| formula | case | method | remark | zinc-67 quadrupolar coupling C_Q [MHz] |
|---|---|---|---|---|
| amorphous InGaZnO4 (cooled at 270 K/ps) | Zn atom (bonded to 5 O; to 4 O without the defect; 2.60 Å from the defect) at interstitial H (charge -1; as a hydroxyl; nearest metals Ga at 2.5 Å, Zn at 2.6 Å, Ga at 2.6 Å, In at 2.8 Å and Ga at 3.0 Å) | LAK on r2SCAN geometries | such values missed their lab check; a learned potential made the glass; metals trap two of the electrons, and in HSE06 such forms are almost never as stable as charge +1; includes a lasting rearrangement of the glass | -33.7 |